Simulation summary

crystal & case & functional & remark & result \\
\hline
aqueous conversion of [Ru(NH3)(OH)4(H2O)] (octahedral, triplet) to [Ru(NH3)(OH)4] (trigonal bipyramidal, singlet) & reaction balanced with liquid water & PBE0-D3(BJ)/SMD//B3LYP-D4 with no outer waters & not checked against measurements & standard Gibbs energy change at 25 °C -4.9 kJ/mol \\
β-Si3N4(0001) with NH2 and NH coverages of 6.0 and 6.0 nm⁻² & band of the N-H stretch of weakly hydrogen-bonded NH bonded to two Si (one mode per cell) at the reacting site before the step N-H* + SiMe2(NMe2)2 → N-SiMe(NMe2)2* + CH4, supercell cross-section 1.5 nm² & r²SCAN+rVV10 & - & mean length of the stretching bonds 1.021 Å; Cartesian force constant between the bond's two atoms (along the bond) 38.1 eV/Å²; hydrogen-bond length from H to N 2.24 Å \\
second transition state in the aqueous cleavage of the Si-O bond of Si(NH2)(OH)2-OSiH3 (a cluster model of silicon oxynitride) by HF with H3O⁺ & 3 further explicit waters, etchant at 1 mol/L, its parts already together, associative path; at this point: Si-O breaks and H transfer & B3LYP-D4/C-PCM & - & Si-O distance (bond to the leaving group) 2.328 Å; magnitude of the imaginary frequency 122 cm-1 \\
T-phase (P42/nmc) HfO2 (100) film with 8 layers of metal ions and vacuum on both sides & indexed with a = 3.6 Å, b = 3.6 Å, c = 5.2 Å, O adatoms in a peroxo configuration, 3 per 37 Å² cell on each face & one-shot HSE06 on r²SCAN+rVV10 orbitals and geometries & not checked against measurements; it may have no barrier to the lower form; only metastable; the k-mesh can miss a band edge & ionisation energy (face with the higher vacuum level) 8.49 eV; ionisation energy (face with the lower vacuum level) 8.08 eV; electron affinity (face with the higher vacuum level) 3.80 eV; electron affinity (face with the lower vacuum level) 3.40 eV; theoretical band gap (counting any surface states) 4.68 eV \\
Zr on W's site beside O on Se's site in free-standing monolayer 2H-WSe2 & - & r²SCAN+rVV10 & not checked against measurements & formation energy when neutral (from hcp Zr, O2 gas, bcc W and solid Se) -3.43 eV \\
GaAs (F-43m) with Mg on 3.7% of the Ga sites (8.1×10²⁰ cm⁻³) & periodic array of neutral dopants, at the undoped r2SCAN lattice, no spin-orbit coupling & HSE06 on r²SCAN geometries & not checked against measurements & dopant scattering potential for holes (rms matrix element times cell volume, between states 0.64 Å⁻¹ apart and 0.34 eV from the band edge) 29 eV Å³ \\
unmodified (-111) face of monoclinic-phase ZrO2 & etch step CH3F(g) → CH3 (on 1 O) + F (on 1 Zr) (CH3F breaking its C-F bond), 1.33 nm^2 surface supercell & ωB97M-V//r²SCAN+rVV10 & not checked against measurements & activation barrier (from the adsorbed state) 1.64 eV; transition-state energy (relative to the separated reactants) 0.88 eV; reverse barrier 2.89 eV \\
(2×1)-reconstructed Si(100) carrying one Cl on every dimer atom & etch step (*Si)SiCl3 + Cl(g) → *Si• + SiCl4(g) (Cl• breaking the last Si-Si back bond; once the site has reacted with 2 Cl2), 1.18 nm^2 surface supercell & HSE06-D3(BJ)//r²SCAN+rVV10 with a ωB97M-V cluster correction & r2SCAN+rVV10 missed its lab check on barriers; includes the strain of a crowded layer; semilocal DFT tends to lower or remove radicals' barriers; without the halogen atom's spin-orbit coupling & transition-state energy (relative to the separated reactants) 0.41 eV \\